DFT results

Task: estimate the r²SCAN result for Fe7Mn2(01-13) surface in P-3m1, No. 164.
Answer: specific surface energy 2.1 J/m2